First-principles data

Calculations on SnS2 [P-3m1] (1T, tensile strain along [10-10] with all other stresses allowed to relax) with r²SCAN+rVV10 yield a lowest phonon frequency (over a small supercell's wavevectors without the translations, negative if imaginary, at 10% tensile strain) of 1.48 THz and a lowest phonon frequency (over a small supercell's wavevectors without the translations, negative if imaginary, at 12.5% tensile strain) of -0.22 THz.
With r²SCAN+rVV10, we obtain for Sb2Te3 [R-3m] (tetradymite structure, tensile loading in the [10-10] direction, all other stress components relaxed to zero) (remark: past the first instability in r2SCAN+rVV10) a lowest phonon frequency (over a small supercell's wavevectors without the translations, negative if imaginary, at 7.5% tensile strain) of -1.20 THz, a lowest phonon frequency (over a small supercell's wavevectors without the translations, negative if imaginary, at 10% tensile strain) of -1.70 THz, a lowest phonon frequency (over a small supercell's wavevectors without the translations, negative if imaginary, at 12.5% tensile strain) of -2.24 THz and a lowest phonon frequency (over a small supercell's wavevectors without the translations, negative if imaginary, at 22.5% tensile strain) of -2.41 THz.